We ran DFT-r2SCAN on an O atom (neighbours Zn at 1.86 Å (which has 3 O), Ga at 1.88 Å (3 O), Zn at 1.93 Å (4 O); 2.49 Å from the defect) at an O vacancy (charge +1; the missing O was bonded to 1 Ga and 2 Zn; nearest metals Ga at 1.6 Å, Zn at 2.0 Å, Zn at 2.4 Å, Ga at 2.7 Å and Ga at 2.7 Å) in amorphous InGaZnO4 generated with a cooling rate of 270 K/ps (remark: a learned potential made the glass; this form is never the stable one in HSE06) and found that its atomic s spin population ρ_s in the PAW sphere is 0.009 electrons and its l = 1 projected spin population in the atom's PAW augmentation sphere is 0.061 electrons.